Calculated properties

LAK on r2SCAN geometries run on amorphous indium gallium zinc oxide with an atomic ratio of In:Ga:Zn = 2:3:1, O atom (bonded to 2 In and 1 Ga; 3.23 Å from the defect) at interstitial H (charge -1; as a hydroxyl; nearest metals Zn at 2.4 Å, In at 2.5 Å, In at 2.5 Å, In at 2.6 Å and In at 2.9 Å) (remark: such values missed their lab check; a learned potential made the glass; metals trap two of the electrons, and in HSE06 such forms are almost never as stable as charge +1; includes a lasting rearrangement of the glass) finished: C_Q (e²qQ/h) of ¹⁷O = 4.44 MHz
HSE06 run on nitrogen incorporated in place of oxygen in an amorphous InGaZnO4 network quenched at 270 kelvin per picosecond, O site whose first shell was Ga (1.87, 1.92 Å), In (2.18 Å) and Zn (2.22 Å), electron chemical potential at the CBM, atomic chemical potentials set by ½N2 and ½O2 (remark: a learned potential made the glass; not checked against measurements, and a related check on crystals missed; a single hole may be bound too weakly; one site in one model; may include the glass's own relaxation) finished: formation energy of the defect in the 0 charge state = 4.84 eV
HSE06 on r2SCAN geometries run on amorphous In-Zn oxide (In:Zn = 2:1), O atom (of those within 4 Å) whose 1s level changes most at an O vacancy (charge 0) (remark: such values missed their lab check; a learned potential made the glass; some sites may ionize in a larger cell) finished: mean magnitude of the ¹⁷O quadrupolar coupling constant C_Q over 5 sites = 3.93 MHz, smallest absolute ¹⁷O quadrupole coupling constant C_Q among 5 sites = 1.66 MHz, upper end of the range of ¹⁷O C_Q magnitudes across 5 sites = 5.98 MHz, standard deviation (1σ) of the magnitude of the ¹⁷O quadrupolar coupling constant C_Q over 5 sites = 1.85 MHz
RPBE run on a Ga dangling bond (backed by three As) near the interface of HfO2 on GaAs(110), 1.0 Å into the GaAs from interface 2, the lower (110) face of GaAs against HfO2, total charge 0, reaction: Ga• + HF → Ga-F + H (remark: one path at one site in one model; the released atom ends up bonded, not free; not checked against measurements) finished: E_FS − E_IS = -0.57 eV
RPBE//rev-vdW-DF2 run on the reaction cyclo[CH(O)CHCHCHCH]* → cyclo[CCHCH(O)CHCH]* + H* on Ir(211) finished: energy barrier for the surface reaction from the adsorbed initial state = 1.08 eV
scalar-relativistic r2SCAN run on an isolated pair of neutral He and Ag atoms, lowest electronic state found, positive if the Ag end is positive finished: electric dipole moment μ(r = 2.2 Å) = -1.16 D, electric dipole moment μ(r = 2.4 Å) = -0.87 D, electric dipole moment μ(r = 2.6 Å) = -0.64 D, electric dipole moment μ(r = 2.8 Å) = -0.46 D
harmonic transition-state theory on rev-vdW-DF2 run on the reaction BCl3* → BCl2* + Cl* on Mo(110) (remark: this method missed its lab check on barriers) finished: base-10 logarithm of the forward reaction rate constant in s⁻¹ at 200 °C = 12.3, base-10 logarithm of the forward reaction rate constant in s⁻¹ at 300 °C = 12.4, base-10 logarithm of the forward reaction rate constant in s⁻¹ at 400 °C = 12.5, log₁₀(k_−1/s⁻¹), reverse step, per site with θ = 1 for each reacting adsorbate, T = 300 °C = 3.7, reactive sticking coefficient at 300 °C (log10) = 0.0
r2SCAN + Boltzmann transport with a constant relaxation time run on C15 LaOs2, r2SCAN-optimized geometry (remark: this method missed its lab check on Hall coefficients for a constant mean free path) finished: normal Hall coefficient at 295 K (low field, negative for n-type conduction) = 1.93 ×10⁻¹⁰ m³/C
optB88-vdW//rev-vdW-DF2 run on CH3C(C)CHC(C)CH3 on O-precovered Ru(0001) (3.9 O/nm²), slab cell with a surface area of 1.02 nm² (remark: the same calculation in rev-vdW-DF2 missed its lab check on clean surfaces) finished: formation energy referenced to gas-phase CH4 and H2 = 5.53 eV, ΔE_ads relative to the clean surface (positive = weaker adsorption) = 0.74 eV
HSE06 ΔSCF on r2SCAN+rVV10 geometries run on α-cristobalite SiO2(101) with 2.4 OSiMe3 and 2.4 OH per nm², Cl atom (bonded to Al) of intact adsorbed AlMe2Cl, coverage 0.61 per nm² (remark: its lab check passed, but had no case like this; one of several forms of this termination) finished: binding energy E_b of the chlorine 2p3/2 level with respect to the vacuum level of the surface without adsorbates (calibrated to one measured line) = 203.19 eV
optB88-vdW//r2SCAN+rVV10 run on a-Al2O3 (7.2 OH/nm²), tricarbonyl(cycloheptatriene)molybdenum adsorbed on a full inhibitor layer of bis(dimethylamino)dimethylsilane (bound by SiMe2(NMe2)2 + H* → SiC4H12N* + C2H7N; 1.8 per nm²), in-plane cell area 1.11 nm² (remark: not checked against measurements; one patch of a glass that a learned potential made; the slab has a lower form) finished: molecular ΔE_ads (negative for binding) = -0.86 eV
HSE06-D3(BJ)//r2SCAN+rVV10 run on Cl-covered Si(001)-2×1, strained by −1.5% in its plane, reaction GeH4(g) + Cl* → H* + GeH3Cl(g) (exchange with a surface group; the two bonds swap partners) at a surface Si atom, in-plane supercell area 2.29 nm² (remark: not checked against measurements) finished: adsorption energy before reaction (negative if bound) = -0.19 eV, reaction energy ΔE, separated reactants → separated products = 0.26 eV, energy of the adsorbed products relative to the separated reactants, before desorption = 0.27 eV
r2SCAN+rVV10//rev-vdW-DF2 run on CCCCC(ads) → CCCC(ads) + C(ads) on Al-terminated RuAl(100) (remark: not checked against measurements) finished: ΔE_rxn (species adsorbed separately) = 1.02 eV
r2SCAN run on Rh in Fm-3m, S trapped at a vacancy, S next to 8 Rh finished: minimum S-Rh distance = 2.37 Å, distance from S to the nearest ideal Rh lattice site (vacant) = 0.53 Å
scalar-relativistic LDA run on isolated neutral Ne–Lu diatomic system, lowest-energy electronic solution found, vs. two non-interacting atoms (remark: not checked against measurements) finished: interaction energy ΔE_int at 0.6 Å = 559.5 eV, interaction energy ΔE_int at 0.7 Å = 314.6 eV, interaction energy ΔE_int at 0.8 Å = 184.8 eV, interaction energy ΔE_int at 0.9 Å = 114.4 eV, interaction energy ΔE_int at 1 Å = 73.00 eV, interaction energy ΔE_int at 1.1 Å = 47.31 eV
ωB97M-V/C-PCM//B3LYP-D4 run on Ge-Si bond breaking by HF2⁻(aq) in SiGe modeled as a Ge(SiH3)(OH)2-SiH3 cluster, 3 additional explicit water molecules, 1 M etchant, associative mechanism (remark: this method missed its lab check) finished: Gibbs energy change ΔG for forming the prereaction complex from the separated reactants at 25 °C = 16.9 kJ mol⁻¹, ΔG‡(TS1) vs. separated reactants (Ge–F formation, 25 °C) = 53.6 kJ mol⁻¹, Gibbs free energy of the first intermediate (adduct) relative to the separated reactants at 25 °C = 27.6 kJ mol⁻¹, Gibbs free energy of TS2 (Ge–Si bond cleavage) relative to the separated reactants at 25 °C = 127.5 kJ mol⁻¹, G(INT2) − G(separated reactants) at 25 °C (bond broken, new group on the center) = 121.1 kJ mol⁻¹, free energy of the third activated complex (H transfer) relative to the sum of the individual reactant free energies at 25 °C = 122.6 kJ mol⁻¹
RPBE//rev-vdW-DF2 run on the reaction Ta(NH3)Cl3* → TaCl3* + NH3* on N-terminated ε-TaN(10-11) (remark: this method puts whole depositions too far uphill) finished: ΔE_rxn (species adsorbed separately) = -0.66 eV
PBEsol on r2SCAN geometries run on bare monoclinic HfO2(-111), one impact of a neutral 25 eV He atom, incident along the normal, aimed at a point 0.1 Å from the highest Hf atom, on a line that passes 1.69 Å from O at the top and 0.10 Å from Hf 0.9 Å below the top, slab at 0 K, at the moment of the greatest force on the projectile (remark: not checked against measurements; one trajectory, not a mean) finished: E_pot relative to the resting slab plus the isolated projectile = 23.99 eV
PBEsol ΔSCF on r2SCAN+rVV10 geometries run on hydroxyl-covered wurtzite-type ZnO(0001) bearing 5.6 bridge-bonded OH groups per square nanometer, surface O atom (bonded to 2 Zn, and to Ga of the adsorbate; 0.2 Å above the adsorbate-free surface's top heavy atom) beside the adsorbed product of the step O-GaEt2* + H2O → O-GaEt(OH)* + C2H6 (earlier: GaEt3 binds at O-H and loses Et as C2H6), surface coverage 0.92 nm⁻² (remark: its lab check passed, but had no case like this; the slab has an unscreened polarization field; the slab's own field lowers the top's lines by roughly 0.2 eV against the substrate's; the product may have lower forms) finished: binding energy E_b of the oxygen 1s level with respect to the vacuum level of the surface without adsorbates (calibrated to one measured line) = 532.79 eV, O 1s core-level shift with respect to the substrate line = -0.74 eV
PBEsol + Boltzmann transport with a constant mean free path run on BaAuSn3 in I4mm, r2SCAN-optimized geometry (remark: the same calculation in r2SCAN missed its lab check; so anisotropic that a polycrystal's value can lie far from the mean) finished: apparent carrier density 1/(e·abs(⟨R_H⟩)) at 295 K = 0.641 ×10²² cm⁻³, carrier Hall mobility normalised to a mean free path of 1 nm at 295 K = 4.09 cm²/Vs
PBE0-D3(BJ) run on gaseous CH3CH(CH3)NCHCHO finished: shortest C-H bond length = 1.090 Å, longest carbon-hydrogen bond length = 1.11 Å, shortest C–C bond = 1.480 Å, maximum carbon–carbon bond distance = 1.52 Å, shortest C-N bond length = 1.260 Å, longest carbon-nitrogen bond length = 1.45 Å
DD-PBE0 on r2SCAN geometries run on amorphous GeO2 with one added Al atom, E_F = (E_VBM + E_CBM)/2 (remark: not checked against measurements; a learned potential made the glass) finished: energetically favoured charge state = 1 e
r2SCAN-D4/SMD//B3LYP-D4 with no outer waters run on aqueous conversion of [GeCl3(OH)2]⁻ (trigonal bipyramidal, singlet) to [GeCl3(OH)2(H2O)]⁻ (octahedral, singlet), equation balanced using liquid H2O (remark: not checked against measurements) finished: standard free energy change ΔG° at 25 °C = 26.0 kJ mol⁻¹
LDA run on dysprosium-doped wurtzite GaN (4.17% of cation sites), stress-free, Ga46Dy2N48 SQS supercell, one configuration, monodomain (remark: not checked against measurements) finished: second-order elastic constant C11 = 344 GPa, second-order elastic constant C12 = 137 GPa, second-order elastic constant C13 = 107 GPa, second-order elastic constant C33 = 373 GPa, second-order elastic constant C44 = 89 GPa
r2SCAN + spin-orbit coupling + Boltzmann transport with a constant mean free path run on LaPdAs in P6_3/mmc, r2SCAN-optimized geometry (remark: the same calculation in r2SCAN missed its lab check; the mean Hall coefficient's sign depends on the scattering that is assumed; so anisotropic that a polycrystal's value can lie far from the mean) finished: weak-field ordinary Hall coefficient at 295 K with the magnetic field along the a axis = -13.8 ×10⁻¹⁰ m³/C, R_H (ordinary, B → 0, B ∥ c, T = 295 K, negative if electron-like) = -14.0 ×10⁻¹⁰ m³/C, direction-averaged ordinary low-field Hall coefficient R_H at 295 K (negative for electrons) = -13.9 ×10⁻¹⁰ m³/C
RPBE//rev-vdW-DF2 run on reaction Ti(N(CH3)2)4* → Ti(N(CH3)2)3* + N(CH3)2* on Si-terminated C54-TiSi2(111) precovered with 8.8 Cl per nm², slab cell with a surface area of 1.82 nm² (remark: the surface itself rearranges; the layer rearranges into a higher form than its reference, and a lower one may exist; may include a further rebuilding of the surface; any barrier to entering the layer is left out; only an estimate, as no saddle converged) finished: apparent activation energy relative to the gas-phase reactant = 2.46 eV
ωB97M-V//PBE0-D3(BJ) run on gas-phase reaction AsMe3 + NH3 → AsMe2(NH2) + CH4 (remark: not checked against measurements) finished: reaction enthalpy at 298 K = -8.1 kJ mol⁻¹, ΔG_r at 298 K and 1 bar = -10 kJ mol⁻¹, ΔG_r at 500 K and 1 bar = -11 kJ mol⁻¹, ΔG_r at 700 K and 1 bar = -12 kJ mol⁻¹
scalar-relativistic PBE0 run on isolated neutral Ni–Cd diatomic system, lowest-lying state found, unrestricted orbitals (remark: unlike r2SCAN's) finished: N↑ − N↓ at 0.3 Å separation = 2, N↑ − N↓ at 1.8 Å separation = 2
HSE06 on r2SCAN+rVV10 geometries run on monolayer InSe on a polar monolayer of α-In2Se3-type Al2Te3, 1×1 on 1×1 cells, the polar layer strained to fit, the polar layer's dipole away from InSe, which lies on its sixfold side (remark: not checked against measurements) finished: conduction band offset of InSe relative to the polar layer = 0.470 eV, InSe conduction band edge position versus the vacuum level outside the polar layer's bottom surface = -2.563 eV
HSE06 run on β-silicon nitride, manganese replacing silicon (Mn_Si), N↑ − N↓ equivalent to 2 μB at q = +1 and 3 μB at q = 0 (remark: such energies were too low in their lab check) finished: vertical luminescence energy for conduction-band electron capture, initial defect charge +1 = 4.31 eV, vertical valence-band-to-defect transition energy, initial charge +1 = 1.46 eV
RPBE-D3//r2SCAN+rVV10 run on SOCl2 on Si0.5Ge0.5(100)-(2×1):H, one H on every dimer atom, coverage 0.82 per nm², reacted: split into SOCl (on Si) and Cl (on Ge), 1 S-Cl bond opened (remark: not checked against measurements; one random arrangement of the alloy; other products may be lower) finished: reaction energy for chemisorption from the gas, with reaction at the surface (negative = exothermic) = -1.40 eV
r2SCAN+rVV10 run on slab model of the tetragonal Hf0.5Zr0.5O2 (110) surface (P42/nmc, free-standing, 6 cation layers), indexed with a = 3.6 Å, b = 3.6 Å, c = 5.2 Å, alternating Hf/Zr layers, coverage of 1 HCl per 26 Å² surface cell on each side (remark: not checked against measurements; it may have no barrier to the lower form; only metastable) finished: surface stress f_xx (x along the 5.06 Å cell edge, tensile > 0) = -3.63 N/m, surface stress perpendicular to the 5.06 Å cell edge (tensile positive) = -2.60 N/m, unsigned shear surface stress along the cell's 5.06 Å side = 0.01 N/m